Computed values

rhombohedral YCoCl₆ in R3 was studied in r2SCAN+rVV10, where its heat of formation equals -1.76 eV atom⁻¹.